Simulation summary

DFT (r2SCAN) run on tetragonal La₂Pd₄Al₃Si (P4̄m2, #115), substitutional In impurity at the Pd site (InPd) (site 2 of 3), sublattice concentration 1/16 finished: energy of substitution = 0.96 eV